Calculated properties

As3Fe3Ta2Ti in #38 / PBEsol / theoretical density 11.03 g/cc / average distance from each atom to its closest neighbor 2.424 Å / cell length a 3.696 Å / unit cell dimension b 10.66 Å / unit-cell edge length c 6.133 Å / average distance d_avg from Ti to the 15 nearest atoms 2.858 Å
Co10Ta3V3 in #44 / PBEsol / theoretical density 11.28 g/cc / average distance from each atom to its closest neighbor 2.429 Å / cell length a 6.803 Å / unit cell dimension b 7.405 Å / unit-cell edge length c 7.513 Å / average distance d_avg from V to the 12 nearest atoms 2.564 Å
Be3HgMgZnTe6 in Cm / HSE06 / theoretical density 5.497 g/cc / average distance from each atom to its closest neighbor 2.536 Å / cell length a 43.06 Å / unit cell dimension b 4.221 Å / unit-cell edge length c 7.301 Å / conventional-cell β 99.60 degrees
ordered Mg1.5Hg0.5OS in #5 / r²SCAN / theoretical density 4.382 g/cc / average distance from each atom to its closest neighbor 2.145 Å / cell length a 11.28 Å / unit cell dimension b 5.215 Å / unit-cell edge length c 5.319 Å / conventional-cell β 116.4 degrees
B2Ni3 in #12 / PBEsol / theoretical density 7.876 g/cc / average distance from each atom to its closest neighbor 1.973 Å / average distance d_avg from Ni to the 4 nearest atoms 2.108 Å [observed: B2Ni3 (phase not stated): density = 7.5 g/cm³ (pycnometric)]
ReSe8Sn3 in #8 / rev-vdW-DF2 / theoretical density 6.471 g/cc / average distance from each atom to its closest neighbor 2.613 Å / cell length a 12.01 Å / unit cell dimension b 3.704 Å / unit-cell edge length c 13.57 Å / conventional-cell β 93.71 degrees
RbKNaCuF6 in F-43m / PBEsol / theoretical density 3.753 g/cc / average distance from each atom to its closest neighbor 2.153 Å / cell length a 8.317 Å / average distance d_avg from K to the 12 nearest atoms 2.945 Å / average distance d_avg from Rb to the 12 nearest atoms 2.945 Å
Ge2SiTa3Zr3 in #174 / r²SCAN / theoretical density 9.981 g/cc / average distance from each atom to its closest neighbor 2.704 Å / cell length a 7.094 Å / unit-cell edge length c 3.779 Å / average distance d_avg from Si to the 9 nearest atoms 2.787 Å / average distance d_avg from Ge to the 9 nearest atoms 2.764 Å
Ni2PdPt2Ru in #119 / PBEsol / theoretical density 15.01 g/cc / average distance from each atom to its closest neighbor 2.623 Å / cell length a 3.718 Å / unit-cell edge length c 22.90 Å / average distance d_avg from Pt to the 12 nearest atoms 2.650 Å / average distance d_avg from Ni to the 12 nearest atoms 2.650 Å
AgGa6Sr in #123 / r²SCAN / theoretical density 6.291 g/cc / average distance from each atom to its closest neighbor 2.696 Å / cell length a 4.539 Å / unit-cell edge length c 7.863 Å / average distance d_avg from Ga to the 5 nearest atoms 2.637 Å
ordered MnAl0.75Ga0.25Ge in #107 / r²SCAN / theoretical density 6.138 g/cc / average distance from each atom to its closest neighbor 2.517 Å / cell length a 5.480 Å / unit-cell edge length c 11.91 Å / average distance d_avg from Ga to the 9 nearest atoms 2.666 Å / average distance d_avg from Al to the 9 nearest atoms 2.664 Å
CdVO3 in P-1 / rev-vdW-DF2 / theoretical density 4.905 g/cc / average distance from each atom to its closest neighbor 1.836 Å / cell length a 3.518 Å / unit cell dimension b 4.964 Å / unit-cell edge length c 8.278 Å / avg. NN distance (Cd) 2.299 Å
ordered Cd0.5Zn0.5GeAs2 in #82 / r²SCAN / theoretical density 5.412 g/cc / average distance from each atom to its closest neighbor 2.468 Å / cell length a 5.818 Å / unit-cell edge length c 11.29 Å / average distance d_avg from Ge to the 4 nearest atoms 2.447 Å
HgIr3La2 in #166 / r²SCAN / theoretical density 14.47 g/cc / average distance from each atom to its closest neighbor 2.899 Å / cell length a 5.633 Å / unit-cell edge length c 13.22 Å / average distance d_avg from Ir to the 12 nearest atoms 3.016 Å
Ag2CdSSeSnTe2 in #1 / HSE06 / theoretical density 5.628 g/cc / average distance from each atom to its closest neighbor 2.584 Å / cell length a 6.152 Å / unit cell dimension b 6.165 Å / unit-cell edge length c 7.620 Å / average distance d_avg from S to the 4 nearest atoms 2.537 Å
Sc6Co3As2P in C2 / r²SCAN / theoretical density 5.098 g/cc / average distance from each atom to its closest neighbor 2.545 Å / cell length a 8.485 Å / unit cell dimension b 9.856 Å / unit-cell edge length c 5.266 Å / conventional-cell β 111.9 degrees
C2CaFeMn in #43 / PBEsol / theoretical density 5.252 g/cc / average distance from each atom to its closest neighbor 2.039 Å / cell length a 5.874 Å / unit cell dimension b 8.280 Å / unit-cell edge length c 9.095 Å / average distance d_avg from Fe to the 4 nearest atoms 1.918 Å
C2Hf2OSZr2 in #10 / r²SCAN / theoretical density 9.195 g/cc / average distance from each atom to its closest neighbor 2.334 Å / cell length a 5.790 Å / unit cell dimension b 3.340 Å / unit-cell edge length c 11.59 Å / conventional-cell β 99.67 degrees
YbRu2Si2 in I4/mmm / r²SCAN / theoretical density 8.666 g/cc / average distance from each atom to its closest neighbor 2.521 Å / minimum atomic pair distance r_min 2.360 Å
ordered BaSe0.2S0.6Te0.2 in #8 / HSE06 / theoretical density 4.599 g/cc / average distance from each atom to its closest neighbor 3.189 Å / cell length a 14.67 Å / unit cell dimension b 6.615 Å / unit-cell edge length c 10.39 Å / conventional-cell β 134.9 degrees
CdMgS2SeZn in #5 / PBEsol / theoretical density 4.125 g/cc / average distance from each atom to its closest neighbor 2.424 Å / cell length a 5.688 Å / unit cell dimension b 17.17 Å / unit-cell edge length c 5.690 Å / conventional-cell β 90.13 degrees
La2OSe2 in #63 / PBEsol / theoretical density 6.272 g/cc / average distance from each atom to its closest neighbor 2.667 Å / cell length a 4.066 Å / unit cell dimension b 13.06 Å / unit-cell edge length c 9.007 Å / average distance d_avg from O to the 4 nearest atoms 2.528 Å
O12Rh2Y5 in #12 / PBEsol / theoretical density 5.726 g/cc / average distance from each atom to its closest neighbor 2.104 Å / cell length a 12.21 Å / unit cell dimension b 5.842 Å / unit-cell edge length c 7.171 Å / conventional-cell β 107.2 degrees
WReS2Te2 in Cm / r2SCAN+D3(BJ) / theoretical density 8.843 g/cc / average distance from each atom to its closest neighbor 2.493 Å / cell length a 27.48 Å / unit cell dimension b 3.266 Å / unit-cell edge length c 5.886 Å / conventional-cell β 101.3 degrees